DFT results

trigonal Pa(SO₄)₂F [P3̄m1, No. 164] | r²SCAN shifted to the HSE06 gap | n(E ⊥ c) at 589 nm: 2.03 | refractive index n in the crystallographic c direction at λ = 589 nm: 1.90
monoclinic MgGa₂F₆ [C2/c, No. 15] | r²SCAN shifted to the HSE06 gap | n(589 nm) at 31° from the a axis: 1.49 | refractive index at 589 nm at 49° to the c axis: 1.52 | refractive index for 589 nm light polarised parallel to the b-axis: 1.53
monoclinic InTeS [P2₁/c, No. 14] | r²SCAN+rVV10 shifted to the HSE06 gap | n_a(589 nm): 3.50 | refractive index n in the crystallographic c direction at λ = 589 nm: 4.51 | refractive index for 589 nm light polarised parallel to the b-axis: 5.33
Ba(ClO3)2·H2O [C2/c] | r²SCAN shifted to the HSE06 gap | n(589 nm) at 19° from the a axis: 1.62 | refractive index for 589 nm light polarised parallel to the b-axis: 1.64 | refractive index at 589 nm at 61° to the c axis: 1.72 [experiment: refractive index 1.577 (monoclinic)]
monoclinic CsZnInAs₂ [C2/m, No. 12] | r²SCAN+rVV10 shifted to the HSE06 gap | refractive index n in the crystallographic c direction at λ = 589 nm: 3.16 | refractive index for 589 nm light polarised parallel to the b-axis: 3.41 | refractive index at 589 nm normal to the bc plane: 3.86
orthorhombic RbAgPuSe₃ [Cmcm, No. 63] | r²SCAN+rVV10 shifted to the HSE06 gap | n_a(589 nm): 2.50 | refractive index for 589 nm light polarised parallel to the b-axis: 2.56 | refractive index n in the crystallographic c direction at λ = 589 nm: 2.04
tetragonal SrCl₂F₈ [I422, No. 97] | r²SCAN shifted to the HSE06 gap | n(E ⊥ c) at 589 nm: 1.61 | refractive index n in the crystallographic c direction at λ = 589 nm: 1.83
triclinic CaMg(HAsO₄)₂·2H₂O [P1̄, No. 2] | r²SCAN+rVV10 shifted to the HSE06 gap | n(589 nm) at 35° from the a axis: 1.62 | refractive index at 589 nm at 11° to the c axis: 1.63 | index of refraction at 589 nm along a principal axis tilted 44° from b: 1.64
trigonal MnNpI₆ [P3̄1m, No. 162] | r²SCAN+U+rVV10 shifted to the HSE06 gap | n(E ⊥ c) at 589 nm: 2.48 | refractive index n in the crystallographic c direction at λ = 589 nm: 2.61
orthorhombic NaMg₂TcN₄ [Pmn2₁, No. 31] | r²SCAN shifted to the HSE06 gap | n_a(589 nm): 2.51 | refractive index for 589 nm light polarised parallel to the b-axis: 2.54 | refractive index n in the crystallographic c direction at λ = 589 nm: 2.52
monoclinic VP₂O₇ [P2₁/c, No. 14] | r²SCAN+U shifted to the HSE06 gap | refractive index at 589 nm at 10° to the c axis: 1.75 | refractive index for 589 nm light polarised parallel to the b-axis: 1.82 | refractive index at 589 nm nearly normal to the bc plane: 2.00
trigonal CaPd(PO₄)₂ [P3̄, No. 147] | r²SCAN shifted to the HSE06 gap | n(E ⊥ c) at 589 nm: 2.24 | refractive index n in the crystallographic c direction at λ = 589 nm: 2.43
HgSc(CO3)2 [P-1] | r²SCAN shifted to the HSE06 gap | index of refraction at 589 nm along a principal axis tilted 38° from b: 1.84 | n(589 nm) at 48° from the a axis: 1.94 | n(589 nm) at 42° from the a axis: 2.19
monoclinic Cs₂Zn₂S₃ [C2/m, No. 12] | r²SCAN+rVV10 shifted to the HSE06 gap | refractive index at 589 nm normal to the ab plane: 2.16 | refractive index for 589 nm light polarised parallel to the b-axis: 2.22 | n_a(589 nm): 2.25
rhombohedral NaGaSn₂Cl₆ [R3, No. 146] | r²SCAN+rVV10 shifted to the HSE06 gap | n(E ⊥ c) at 589 nm: 2.09 | refractive index n in the crystallographic c direction at λ = 589 nm: 2.06
triclinic C₁₃H₂₀O₆S [P1̄, No. 2] | r²SCAN+rVV10 shifted to the HSE06 gap | refractive index at 589 nm nearly normal to the bc plane: 1.62 | index of refraction at 589 nm along a principal axis tilted 21° from b: 1.66 | refractive index at 589 nm at 15° to the c axis: 1.68
tetragonal Zr₂Pt₂AlBi [I4̄2d, No. 122] | r²SCAN shifted to the HSE06 gap | n(E ⊥ c) at 589 nm: 5.50 | refractive index n in the crystallographic c direction at λ = 589 nm: 5.90
triclinic C₂₆H₂₄CuF₂N₄O₈ [P1̄, No. 2] | r²SCAN+rVV10 shifted to the HSE06 gap | n(589 nm) at 11° from the a axis: 1.50 | refractive index at 589 nm at 51° to the c axis: 1.80 | refractive index at 589 nm at 43° to the c axis: 1.83
monoclinic C₁₇H₁₇ClIN₃O [Cc, No. 9] | r²SCAN+rVV10 shifted to the HSE06 gap | refractive index at 589 nm at 35° to the c axis: 1.71 | refractive index for 589 nm light polarised parallel to the b-axis: 1.80 | n(589 nm) at 10° from the a axis: 1.87
monoclinic K₂CoCl₄F₂ [C2/m, No. 12] | r²SCAN+U shifted to the HSE06 gap | refractive index at 589 nm nearly normal to the bc plane: 1.74 | refractive index at 589 nm at 7° to the c axis: 2.43 | refractive index for 589 nm light polarised parallel to the b-axis: 2.49
monoclinic P₂Se [P2₁/m, No. 11] | r²SCAN+rVV10 shifted to the HSE06 gap | refractive index for 589 nm light polarised parallel to the b-axis: 3.22 | refractive index at 589 nm at 37° to the c axis: 3.57 | n(589 nm) at 19° from the a axis: 4.31
Cs2PtBr2Cl4 [I4/mmm] | r²SCAN+rVV10 shifted to the HSE06 gap | n(E ⊥ c) at 589 nm: 2.00 | refractive index n in the crystallographic c direction at λ = 589 nm: 2.16
alpha-K₂Te₂ | r²SCAN+rVV10 shifted to the HSE06 gap | n(E ⊥ c) at 589 nm: 1.93 | refractive index n in the crystallographic c direction at λ = 589 nm: 3.13
monoclinic Zn₂InVO₆ [C2/c, No. 15] | r²SCAN shifted to the HSE06 gap | refractive index at 589 nm at 6° to the c axis: 2.03 | refractive index for 589 nm light polarised parallel to the b-axis: 2.13 | refractive index at 589 nm nearly normal to the bc plane: 2.17
monoclinic LiSrGdSe₃ [C2/m, No. 12] | r²SCAN+rVV10 shifted to the HSE06 gap | refractive index n in the crystallographic c direction at λ = 589 nm: 2.53 | refractive index at 589 nm normal to the bc plane: 2.60 | refractive index for 589 nm light polarised parallel to the b-axis: 2.61
tetragonal Sr₄AsSe₂Cl [I4/mmm, No. 139] | r²SCAN+rVV10 shifted to the HSE06 gap | n(E ⊥ c) at 589 nm: 2.56 | refractive index n in the crystallographic c direction at λ = 589 nm: 2.66
monoclinic PbCrF₅ [C2/c, No. 15] | r²SCAN+U shifted to the HSE06 gap | refractive index at 589 nm at 18° to the c axis: 1.63 | refractive index for 589 nm light polarised parallel to the b-axis: 1.65 | n(589 nm) at 36° from the a axis: 1.68
monoclinic CaVSi₂O₆ [C2/c, No. 15] | r²SCAN+U shifted to the HSE06 gap | n(589 nm) at 14° from the a axis: 1.75 | refractive index for 589 nm light polarised parallel to the b-axis: 1.77 | refractive index at 589 nm at 29° to the c axis: 1.79
hexagonal BaYGe₄N₇ [P6₃mc, No. 186] | r²SCAN shifted to the HSE06 gap | n(E ⊥ c) at 589 nm: 2.32 | refractive index n in the crystallographic c direction at λ = 589 nm: 2.34
triclinic C₂₂H₂₈N₆O₈Zn [P1̄, No. 2] | r²SCAN+rVV10 shifted to the HSE06 gap | index of refraction at 589 nm along a principal axis tilted 13° from b: 1.55 | n(589 nm) at 41° from the a axis: 1.87 | refractive index at 589 nm at 22° to the c axis: 2.06
monoclinic FeV₂O₄ [C2/c, No. 15] | r²SCAN+U shifted to the HSE06 gap | n(589 nm) at 30° from the a axis: 2.44 | refractive index at 589 nm at 15° to the c axis: 2.44 | refractive index for 589 nm light polarised parallel to the b-axis: 2.61
C8H13N3O5 [P21] | r²SCAN+rVV10 shifted to the HSE06 gap | refractive index at 589 nm at 34° to the c axis: 1.60 | refractive index for 589 nm light polarised parallel to the b-axis: 1.61 | n(589 nm) at 17° from the a axis: 1.67